Calculated properties

formula  system  method  remark  nitrogen-14 hyperfine interaction tensor eigenvalue closest to zero [MHz]  intermediate-magnitude principal value of the ¹⁴N hyperfine tensor [MHz]  largest-magnitude principal component of the nitrogen-14 hyperfine interaction [MHz]  core-polarization contribution to the ¹⁴N isotropic hyperfine coupling constant [MHz]
beta-silicon nitride  vacancy on the N sublattice (VN), charge +2, spin 1/2, on the N site with 3 Si at a mean 1.73 Å, about Cs symmetry, nucleus: N with 3 Si at 1.68 to 1.76 Å, 4.71 Å from the atom with the most spin  hybrid DFT (HSE06)  this charge is never the stable one  9.86  10.0  16.1  -1.79